Computed values

Compound  Symmetry  Case  Functional  Remark  ΔEf [eV]
Pd₇Ag  No. 225  neutral Pd vacancy (next to 2 Ag and 10 Pd), 32-site supercell, μ_Ag at the Ag-rich limit  mBEEF  doubtful: it includes the strain energy of another functional's geometry  1.1
Sr₂Au₂PAs  No. 187  neutral Li interstitial, 24-atom supercell, elemental reference states  DFT (PBEsol)  -  1.2
Mg₃La₄  No. 65  neutral Mg vacancy (site 2 of 2), 28-site supercell, μ_Mg at the Mg-rich limit  MACE-MPA-0 (machine-learned potential)  -  1.1
TaRu₃  No. 194  neutral Ta antisite on the Ru site, 24-site supercell, μ_Ru at the Ru-rich limit  optB88-vdW  doubtful: it includes the strain energy of another functional's geometry  0.7